Computed values

Q: What does PBEsol give for the (110) facet of Mg4 Sn3 Zn1 [P4/mmm] (thickness t = 6.8 Å)?
A: The D(E) averaged from about 0.2 eV below to about 0.2 eV above EF is 0.418 states/eV per atom.

Task: estimate the r²SCAN+SOC result for the (100) facet of Pt2 Sc1 Si2 [P4/nmm] (thickness t = 7.7 Å).
Answer: workfunction 4.54 eV